Calculated properties

formula	system	functional	remark	result
5-atom Mo cluster on bare β-Mo2N(001)	lowest-energy non-flat-lying structure	PBEsol	-	shortest Mo-Mo internuclear distance in the cluster 2.35 Å; shortest distance to a surface N atom 2.07 Å; cluster net charge from Bader analysis 0.57 e; net spin magnetization of the cluster by Hirshfeld partitioning 0.0 Bohr magnetons; adhesion energy from a single-point free-cluster reference at the supported geometry (positive if bound) 13.38 eV
2-atom Mo cluster on TiN(111), with a full layer of O in the places of the next N, and H on one O in three	lowest-energy 2D structure, lying flat	r²SCAN+rVV10	an idealized termination	shortest Mo-Mo internuclear distance in the cluster 2.05 Å; shortest distance to a surface O atom 2.06 Å; cluster net charge from Bader analysis 0.77 e; net spin magnetization of the cluster by Hirshfeld partitioning 0.8 Bohr magnetons; adhesion energy from a single-point free-cluster reference at the supported geometry (positive if bound) 2.06 eV
5-atom Mo cluster on the Ta(110) surface	lowest-energy non-flat-lying structure	r²SCAN+rVV10	-	shortest Mo-Mo internuclear distance in the cluster 2.33 Å; shortest distance to a surface Ta atom 2.48 Å; cluster net charge from Bader analysis -1.33 e; net spin magnetization of the cluster by Hirshfeld partitioning 0.0 Bohr magnetons; adhesion energy from a single-point free-cluster reference at the supported geometry (positive if bound) 17.88 eV
Mo6 cluster adsorbed on the bare (100) surface of distorted cubic TaN	lowest-energy 2D structure, lying flat	PBEsol	a soft, vacancy-free slab, unlike the real crystal	shortest Mo-Mo internuclear distance in the cluster 2.41 Å; shortest distance to a surface N atom 2.01 Å; cluster net charge from Bader analysis 0.55 e; net spin magnetization of the cluster by Hirshfeld partitioning 0.0 Bohr magnetons; adhesion energy from a single-point free-cluster reference at the supported geometry (positive if bound) 18.12 eV
cluster of 4 molybdenum atoms on an octahedrally coordinated (1T) HfS2 monolayer	lowest-energy non-flat-lying structure	r²SCAN+rVV10	-	shortest Mo-Mo internuclear distance in the cluster 2.39 Å; shortest distance to a surface S atom 2.34 Å; cluster net charge from Bader analysis 1.75 e; net spin magnetization of the cluster by Hirshfeld partitioning 1.0 Bohr magnetons; adhesion energy from a single-point free-cluster reference at the supported geometry (positive if bound) 8.29 eV
5-atom Mo cluster on the Ag(111) surface	lowest-energy non-flat-lying structure	r²SCAN+rVV10	the program warned about an electronic state	shortest Mo-Mo internuclear distance in the cluster 2.22 Å; shortest distance to a surface Ag atom 2.74 Å; cluster net charge from Bader analysis 1.05 e; net spin magnetization of the cluster by Hirshfeld partitioning 0.9 Bohr magnetons; adhesion energy from a single-point free-cluster reference at the supported geometry (positive if bound) 6.94 eV
Mo_6 cluster on the bare CoSi2(111) surface, Si-Co-Si trilayer termination	lowest-energy 2D structure, lying flat	r²SCAN+rVV10	the flat form isn't level	shortest Mo-Mo internuclear distance in the cluster 2.39 Å; shortest distance to a surface Si atom 2.38 Å; cluster net charge from Bader analysis 1.54 e; net spin magnetization of the cluster by Hirshfeld partitioning 0.0 Bohr magnetons; adhesion energy from a single-point free-cluster reference at the supported geometry (positive if bound) 20.87 eV
clean AlN(10-10) surface with an adsorbed Mo_3 cluster	lowest-energy non-flat-lying structure	r²SCAN+rVV10	-	shortest Mo-Mo internuclear distance in the cluster 2.11 Å; shortest distance to a surface N atom 2.35 Å; cluster net charge from Bader analysis -0.06 e; net spin magnetization of the cluster by Hirshfeld partitioning 1.9 Bohr magnetons; adhesion energy from a single-point free-cluster reference at the supported geometry (positive if bound) 5.40 eV
a 3-atom Mo cluster on hydroxylated α-Al2O3(0001), with 15.3 bridging OH per nm²	lowest heaped or upright form	r²SCAN+rVV10	-	shortest Mo-Mo internuclear distance in the cluster 2.12 Å; shortest distance to a surface O atom 2.16 Å; cluster net charge from Bader analysis 0.08 e; net spin magnetization of the cluster by Hirshfeld partitioning 0.1 Bohr magnetons; adhesion energy from a single-point free-cluster reference at the supported geometry (positive if bound) 2.30 eV
a 4-atom Mo cluster on monolayer MoS2	lowest flat-lying form	r²SCAN+rVV10	the flat form isn't level	shortest Mo-Mo internuclear distance in the cluster 2.20 Å; shortest distance to a surface S atom 2.23 Å; cluster net charge from Bader analysis 1.54 e; net spin magnetization of the cluster by Hirshfeld partitioning 0.0 Bohr magnetons; adhesion energy from a single-point free-cluster reference at the supported geometry (positive if bound) 4.14 eV
supported Mo cluster (5 atoms) on clean TiO2(110) in the rutile structure	lowest-energy non-flat-lying structure	r²SCAN+rVV10	the program warned about an electronic state; depends on the slab's thickness	shortest Mo-Mo internuclear distance in the cluster 2.44 Å; shortest distance to a surface O atom 2.06 Å; cluster net charge from Bader analysis 2.59 e; net spin magnetization of the cluster by Hirshfeld partitioning 0.0 Bohr magnetons; adhesion energy from a single-point free-cluster reference at the supported geometry (positive if bound) 10.49 eV
a 2-atom Mo cluster on α-cristobalite SiO2(101) with 4.9 single silanols per nm²	lowest heaped or upright form	r²SCAN+rVV10	-	shortest Mo-Mo internuclear distance in the cluster 2.01 Å; shortest distance to a surface O atom 2.42 Å; cluster net charge from Bader analysis 0.21 e; net spin magnetization of the cluster by Hirshfeld partitioning 0.3 Bohr magnetons; adhesion energy from a single-point free-cluster reference at the supported geometry (positive if bound) 1.01 eV
2-atom Mo cluster on CH3-terminated Si(111), with one CH3 per top-layer Si atom	lowest-energy non-flat-lying structure	r²SCAN+rVV10	-	shortest Mo-Mo internuclear distance in the cluster 2.02 Å; shortest distance to a surface H atom 2.66 Å; cluster net charge from Bader analysis 0.07 e; net spin magnetization of the cluster by Hirshfeld partitioning 0.2 Bohr magnetons; adhesion energy from a single-point free-cluster reference at the supported geometry (positive if bound) 0.30 eV
a 5-atom Mo cluster on bare RuO2(110)	lowest flat-lying form	PBEsol	the slab's magnetism may be an artefact	shortest Mo-Mo internuclear distance in the cluster 2.29 Å; shortest distance to a surface O atom 1.86 Å; cluster net charge from Bader analysis 5.27 e; net spin magnetization of the cluster by Hirshfeld partitioning 0.0 Bohr magnetons; adhesion energy from a single-point free-cluster reference at the supported geometry (positive if bound) 21.52 eV
clean ZrN(100) surface with an adsorbed Mo_4 cluster	lowest-energy 2D structure, lying flat	r²SCAN+rVV10	-	shortest Mo-Mo internuclear distance in the cluster 2.47 Å; shortest distance to a surface N atom 2.04 Å; cluster net charge from Bader analysis -0.43 e; net spin magnetization of the cluster by Hirshfeld partitioning 3.4 Bohr magnetons; adhesion energy from a single-point free-cluster reference at the supported geometry (positive if bound) 9.96 eV
clean TaC(100) surface with an adsorbed Mo_4 cluster	lowest-energy non-flat-lying structure	r²SCAN+rVV10	-	shortest Mo-Mo internuclear distance in the cluster 2.32 Å; shortest distance to a surface C atom 1.97 Å; cluster net charge from Bader analysis 0.54 e; net spin magnetization of the cluster by Hirshfeld partitioning 0.9 Bohr magnetons; adhesion energy from a single-point free-cluster reference at the supported geometry (positive if bound) 8.76 eV